DFT results

CdZnTe2(100) [P-4m2] [zincblende (110)] on a MgSb2O6(100) [P4_2/mnm] substrate | r²SCAN+rVV10 | work of separation: 0.78 J/m2 | shortest distance across the interface: 1.94 angstrom | interface dipole: -1.20 eV
Be(0001) [P6_3/mmc] on a SrGa2Te4(010) [Cccm] substrate | r²SCAN+rVV10 (remark: this method failed a lab check: work of separation) | work of separation: 0.43 J/m2